Simulation summary

Task: estimate the r²SCAN result for H$_3$O$_9$P$_3$Sc$_2$ (No. 176).
Answer: static dielectric constant 5.8

Q: What does r2SCAN+U give for CuNi$_2$O$_6$Te (No. 1)?
A: The mean phonon frequency (Cu) is 187 cm-1, the mean phonon frequency (Ni) is 226 cm-1, the mean phonon frequency (Te) is 251 cm-1 and the mean phonon frequency (O) is 457 cm-1.